| formula | symmetry | measured | theory | result |
|---|---|---|---|---|
| monoclinic GaVO4 | P2/c | - | HSE | lowest optical phonon at the zone centre (negative if imaginary) 97.46 cm⁻¹ |
| monoclinic Ag2HgGeS2Te2 | C2 | - | r²SCANh | theoretical band gap 0.73 eV |
| rhombohedral LiBa2AgBr6 | R3 | - | DD-RSH-CAM | theoretical smallest direct gap 5.874 eV |
| zinc-blende ZnSe | F-43m | thermal conductivity = 18 W/(m K) (300 K, CVD material) | GGA-PBEsol | mean lattice thermal conductivity at 300 K 19.94 W/(m K); mean lattice thermal conductivity at 300 K with a single isotope of each element 21.00 W/(m K) |